Simulation summary

Q: What does TASK give for an O monovacancy near the interface of Al2O3-capped, Ga-terminated GaAs(001) (4.7 Å into the amorphous Al2O3 from interface 2, the lower cation-terminated (001) face of GaAs against Al2O3, at a site bonded to 4 Al) (remark: one site in one model; includes a wider rearrangement of the stack; not converged with the cell's size; a lower structure may be missing; the same calculation in HSE06 missed its lab check)?
A: The Fermi level position above the GaAs VBM where the stable charge state changes between +2 and 0 is 1.16 eV.

Q: What does r²SCAN give for an In atom (bonded to 5 O; 3.71 Å from the defect) at an O vacancy (charge +2; the missing O was bonded to 3 Ga; nearest metals Ga at 2.0 Å, Ga at 2.2 Å, Ga at 2.3 Å, Ga at 3.2 Å and In at 3.5 Å) in non-crystalline In-Ga oxide of metal composition In:Ga = 1:1 (remark: not checked against measurements; a learned potential made the glass; without the cell's charged background, about 0.2 eV higher per unit of positive charge; with the core hole its sign may differ)?
A: The In 1s binding energy shift without final-state effects, relative to the In average in the defect-free film is -0.14 eV and the initial-state contribution to the In 1s binding energy shift, referenced to the same atom with no defect present is -0.07 eV.

Task: estimate the RPBE//rev-vdW-DF2 result for the loss of one CH3CH(CH2)CH3 ligand from Al(CH3CH(CH2)CH3)2Cl* to form Al(CH3CH(CH2)CH3)Cl* and CH3CH(CH2)CH3* on aluminum-terminated Ni2Al3(10-11).
Answer: activation energy from the adsorbed reactant 0.23 eV and transition-state energy referenced to the vapour-phase reactant -0.25 eV

Task: estimate the r2SCAN on r2SCAN+rVV10 geometries result for a surface Ge atom (bonded to 3 Ge, and to I of the adsorbate; 0.7 Å below the adsorbate-free surface's top heavy atom; one of 4 alike) beside reacted SiI4 (split into I2Si (on Ge) and 2 × I (on Ge)) on clean (100) surface of germanium with p(2×2) ordering of buckled dimers (surface concentration Γ = 0.78 nm⁻²) (remark: other products may be lower).
Answer: Bader charge on Ge in the ground state 0.14 e, final-state Bader charge of Ge, including the core-hole charge -0.15 e and CLS_max − CLS_min for Ge 3d5/2 over like atoms (initial state) 0.17 eV

Q: What does ωB97M-V/C-PCM//B3LYP-D4 give for aq. H2O2 oxidation of GeF3-SnH3 (Ge-Sn bond, GeSn cluster model) (multistep oxidation in 1 M etchant with 3 extra explicit solvent waters) (remark: this method missed its lab check; no saddle was found, so a constrained structure stands in for it)?
A: The Gibbs free energy of the first transition state (Ge-O bond formation) relative to the separated reactants at 25 °C is 32.7 kJ mol⁻¹.

Task: estimate the harmonic transition-state theory on r2SCAN+rVV10//rev-vdW-DF2 result for the step Ir(acac)3* → Ir(CH3C(O)CC(CH3)O)(acac)2* + H* on the (111) face of iridium precovered by 3.1 C2H5 adsorbates per nm² (1.61 nm² cell, acac: acetylacetonate) (remark: the same calculation in rev-vdW-DF2 missed its lab check on clean surfaces' barriers; the barrier may be too high, as the path starts above the reactants' lowest state; any barrier to entering the layer is left out; may be too fast, as any rise to the separated fragments isn't counted).
Answer: log₁₀ of the reaction probability per gas-surface collision at 300 °C, without blocking by the layer 0.0

Task: estimate the DD-PBE0 on HSE06 geometries result for N on O's site next to Sc on Hf's site in monoclinic HfO2 [P21/c] (charge +1, spin 1/2, on the O site with 3 Hf at a mean 2.08 Å, about C1 symmetry, nucleus: O with 1 N at 1.39 Å, 2 Hf at 2.25 to 2.26 Å and 1 Sc at 2.26 Å, 1.39 Å from the atom with the most spin).
Answer: ¹⁷O isotropic hyperfine coupling constant -11.3 MHz, ¹⁷O dipolar hyperfine coupling T (A∥ = a_iso + 2T) -21.0 MHz, ¹⁷O nuclear quadrupole coupling e²Qq/h -11.7 MHz and atomic spin population (Voronoi partitioning) 0.113 electrons

Q: What does r²SCAN give for an O atom (bonded to 3 In and 1 Ga; 2.62 Å from the defect) at an O vacancy holding two H (charge +2; as one H on metal and a hydroxyl; the missing O was bonded to 3 In and 1 Ga; nearest metals In at 2.1 Å, Ga at 2.2 Å, In at 2.2 Å, In at 2.5 Å and In at 3.4 Å) in non-crystalline In-Ga oxide of metal composition In:Ga = 3:1 (remark: such values missed their lab check; a learned potential made the glass)?
A: The ¹⁷O QCC (C_Q) is -2.35 MHz and the η (EFG) is 0.60.

Task: estimate the HSE06-D3(BJ)//r2SCAN+rVV10 result for the reaction O-H* + O-Ga(OH)2* → (O)2Ga(OH)* + H2O (condensation; following O-H* + GaMe3 → O-GaMe2* + CH4 and then O-GaMe2* + H2O → O-GaMe(OH)* + CH4 and then O-GaMe(OH)* + H2O → O-Ga(OH)2* + CH4; the grafted Ga is bonded to one O and one OH of the surface) on β-phase Ga2O3(010) surface after hydroxylation, with areal densities of 5.8 nm⁻² for terminal OH and 5.8 nm⁻² for bridging OH (1.37 nm² simulation cell) (remark: not checked against measurements; may be largely strain).
Answer: E_rxn to fully separated products 1.66 eV, pre-desorption reaction energy (to adsorbed products) 0.44 eV and desorption energy of the gaseous product 1.22 eV

Task: estimate the PBEsol result for Gd-substituted polar orthorhombic ZrO2 with Gd on 12.5% of cation sites and 3.12% of the O sites vacant to compensate it (epitaxially strained to the (001) plane of the polar phase at +2% biaxial strain, in its own lowest-energy orientation, single Zr28Gd4O62 SQS) (remark: not checked against measurements; a more distorted form of the stress-free polar phase is lower).
Answer: relative energy (polar Pca2_1 film = 0) -15.7 meV per formula unit

Task: estimate the r²SCAN result for Co diffusion along the (21-31) twin boundary in hcp Ru (remark: this method missed its lab check).
Answer: E_segr vs the solute in its ground-state site in bulk Ru (<0 = bound) -0.50 eV

Task: estimate the r2SCAN ΔSCF on HSE06 geometries result for a Ga atom (bonded to 4 O at 1.87 to 1.92 Å; 3.3 Å from the defect's centre; 0.5 Å into the amorphous InGaZnO4 from the interface) at a Ga vacancy with added 2 H (charge +1; 2.0 Å into the amorphous InGaZnO4 from the interface) in a stack of Al2O3 on InGaZnO4 (both amorphous) (remark: atoms' shifts narrowly missed their lab check; one small model of the interface; includes a wider rearrangement of the stack).
Answer: ΔE_B(Ga 2p) referenced to the average line position inside the a-InGaZnO4 layer without the defect 0.38 eV

Task: estimate the PBEsol ΔSCF on r2SCAN+rVV10 geometries result for an F atom (bonded to C; one of 4 alike) of intact adsorbed hexafluoroacetylacetone (enol) on pristine AlN (10-10) facet (surface concentration Γ = 1.08 nm⁻²) (remark: not checked against measurements; at best metastable, as a reacted form is lower).
Answer: core-level F 1s binding-energy shift (relative to F bonded to C in gaseous Hhfac, a weighted mean over 5 such atoms) -0.47 eV

Q: What does binary-encounter-Bethe (BEB) theory on Hartree-Fock orbitals with an ωB97M-V threshold give for gaseous WCl(NH2) (name: amidochlorotungsten) (remark: not checked against measurements; a ground state's spin is unsure)?
A: The total electron ionization cross section at 8 eV is 0.0133 Å² and the total electron ionization cross section at 10 eV is 0.285 Å².

Task: estimate the HSE06 (partly with r2SCAN force constants) + T-matrix and Boltzmann transport result for W_{Si} in Si (q = -1, 1 unpaired spin, defect density 1e20 cm⁻³, without phonon-carrier scattering) (remark: the same calculation in r2SCAN missed its lab check on dopants that give free carriers; leaves out scattering by the defect's spin or reorientation; from a small supercell, whose images affect the defect strongly; the force constants are rough).
Answer: phonon thermal conductivity at 300 K with mean free paths limited to 20 nm by boundary scattering 12.7 W/m·K, phonon thermal conductivity at 300 K with mean free paths limited to 100 nm by boundary scattering 22.9 W/m·K and phonon thermal conductivity at 300 K with mean free paths limited to 1000 nm by boundary scattering 32.2 W/m·K

Q: What does TASK give for V_O with added S near the a-HfO2/a-InGa3Zn2O8 interface (0.2 angstroms inside the HfO2 (amorphous) from interface 1) (remark: one site in one model; the passivant doesn't stay bonded at the defect; the defect moves or rebonds away from this site; includes a wider rearrangement of the stack; an unsure charge correction; the same calculation in HSE06 missed its lab check)?
A: The (+6/+4) charge transition level above the VBM of amorphous InGa3Zn2O8 is 1.57 eV.